DFT results

1. the aqueous cleavage of the Si-Si bond of Si(OH)-Si at a corner of a ten-atom cage cut from silicon and capped with H, as on a (111) face (a cluster model of silicon) by HF, 3 further explicit waters, etchant at 1 mol/L, associative path: ωB97M-V/SMD//B3LYP-D4 (remark: this method missed its lab check; no saddle was found, so a constrained structure stands in for it) E_elec of the Si–Si cleavage transition state TS2 relative to the sum of the isolated reactant energies 35.0 kJ/mol